| Formula | Symmetry | Method | Energy released on reaction with solid Cu [eV per Cu atom] | First-step copper uptake by weight of starting material [%] |
|---|---|---|---|---|
| Zr₂KN₃ | P3̄m1 | r2SCAN | 0.00 | 0.0 |